Computed values

[PET-OMat-S+D3(BJ) (machine-learned potential)] YInS3 (yttrium indium sulfide) [Cmc2_1]: G_VRH = 13.50 GPa, Young's modulus (Voigt–Reuss–Hill average) = 36.06 GPa, Poisson's ratio (Voigt–Reuss–Hill average) = 0.336
[WC] HgSeTe2Zn2 [P2]: theoretical band-gap energy = 0.00 eV
[r2SCAN] CsInF3 [Fm-3m]: formation enthalpy = -2.72 eV/atom
[DD-RSH-CAM] MgSnP2 [I-42d], +1.2% uniaxial strain along [110]: theoretical minimum direct energy gap = 2.079 eV